DFT results

[r2SCAN+rVV10//rev-vdW-DF2] elementary reaction MoF₆(ads) + SiCl₃(ads) → MoF₅(ads) + SiCl₃F(ads) on Si-terminated hex-MoSi₂(101̄1) (remark: this method puts whole depositions too far uphill; the surface itself rearranges): reaction energy with each species adsorbed separately = -0.73 eV
[rev-vdW-DF2] the reaction cyclo[CH2CH2CH2CH2CH]* → cyclo[CH2CH2CH2CHCH]* + H* on Si-terminated Mo5Si3(110) (remark: not checked against measurements): reaction energy with each species adsorbed separately = -0.58 eV
[r2SCAN+rVV10] hydrogenated amorphous silicon-carbon alloy (a-SiC:H) with 42 at.% H (model composition Si₄₀C₄₄H₆₀), reaction Si-CH3 + HBr → Si-Br + CH4 of one molecule with one Si-CH3 bond, bond length 1.87 Å, one bond selected for a low transition-state energy, attacked Si (CN: 1 H, 3 C), leaving C (CN: 3 H, 1 Si) at 107°, 112° and 114° to the Si–C bond (remark: this method missed its lab check on reaction energies; the glass is a bond-switching model): energy of reaction (referenced to the free gas and pristine glass, with the byproduct desorbed to the gas phase, negative when favorable) = -1.24 eV
[r2SCAN+rVV10//rev-vdW-DF2] reaction Zr(cyclo[CCHCHCHCH])CpCl2* → ZrCpCl2* + cyclo[CCHCHCHCH]* on Si-terminated ZrSi2(021) (axes c < a < b) (remark: this method puts whole depositions too far uphill): reaction energy with each species adsorbed separately = -0.45 eV
[optB88-vdW//rev-vdW-DF2] reaction HI* → H* + I* on Ru(0001) precovered with 1.3 hfac per nm², 1.59 nm² cell, hfac: hexafluoroacetylacetonate (remark: not checked against measurements): reaction energy with each species adsorbed separately = -2.13 eV
[RPBE//r2SCAN+rVV10] H/Ge(111) at a coverage of one H on every top-layer Ge atom, etch step (*Ge)SiF3 → *GeF + SiF2(g) (SiF2 leaving), periodic slab with a lateral area of 1.25 nm² (remark: r2SCAN+rVV10 missed its lab check on desorption): reaction energy E_rxn with the separated products as the final state = 2.29 eV, E_des of the gaseous product = -0.08 eV
[RPBE//r2SCAN+rVV10] clean β-Mo₂N(001), etch step *NH2 + *NH → *N + NH3(g) (NH3 forming from NH2 and a neighbouring NH; once the site has reacted with 3 HCl), lateral cell area of 1.44 nm² (remark: not checked against measurements; its electronic state is in doubt; other bonds change too; r2SCAN+rVV10's magnetism here may be an artefact; the initial surface may have a lower form; the surface is metastable, as it has a lower form): ΔE to separated products, best site found = 0.76 eV
[optB88-vdW//rev-vdW-DF2] dissociation of adsorbed SiH₂I₂ into adsorbed SiH₂I and adsorbed I on Ni-terminated δ-Ni₂Si(100), axes ordered b < a < c, at a CO precoverage of 5.7 nm⁻², simulation cell of 1.05 nm² in the surface plane (remark: not checked against measurements; the layer rearranges into a higher form than its reference, and a lower one may exist; it may split as it lands): reaction energy with each species adsorbed separately = -0.68 eV